Simulation summary

## InGaZnO4 (amorphous, quench rate = 3 K/ps), O atom (bonded to 2 In, 1 Ga and 1 Zn; 3.22 Å from the defect) at interstitial H (charge -1; as a hydroxyl; nearest metals Ga at 2.4 Å, In at 2.5 Å, In at 2.8 Å, In at 3.2 Å and Zn at 3.3 Å)
r2SCAN results
remark: such values missed their lab check; a learned potential made the glass; it may ionize in a larger cell; metals trap two of the electrons, and in HSE06 such forms are almost never as stable as charge +1; includes a lasting rearrangement of the glass; the sign means little, as η is near 1
C_Q (e²qQ/h) of ¹⁷O: 1.97 MHz
EFG asymmetry parameter η: 0.93